Zr₅Pb₄ (space group No. 193) by r²SCAN -> mean atomic volume 23.4 Å^3/atom
CuAs (space group No. 194) by r²SCAN -> mean atomic volume 18.5 Å^3/atom
H₇Si₁₄C₁₄O₃ (space group No. 148) by r²SCAN -> mean atomic volume 10.2 Å^3/atom
Ca2BeSb2 (space group I-42d) by r2SCAN+rVV10 -> mean atomic volume 25.8 Å^3/atom